Calculated properties

Mg2Cu3Zn (space group P63/mmc) was studied in r²SCAN, where its ΔEf equals -0.18 eV/atom.

Within r²SCAN, HfScSi2 (space group Amm2) is found to have a ΔEf of -0.85 eV/atom.

rhombohedral iron(III) fluoride (space group R-3c) was studied in r²SCAN, where its ΔEf equals -2.62 eV/atom. In experiments on FeF3 (R-3c), the formation enthalpy is -1042 kJ/mol (trigonal).

Cu3Ca2Si5 (space group Ibam) was studied in r²SCAN, where its ΔEf equals -0.35 eV/atom.

Ca2(O2)F2 (space group C2/m) was studied in r²SCAN+rVV10, where its ΔEf equals -3.25 eV/atom.

Cu3NaF7 (space group C2/c) was studied in r²SCAN+U+rVV10, where its ΔEf equals -2.09 eV/atom.

Within r²SCAN+rVV10, Cs3SbS3 (space group P2_13) is found to have a ΔEf of -1.19 eV/atom.

ReNbTa2 (space group Fm-3m) was studied in r²SCAN, where its ΔEf equals -0.28 eV/atom.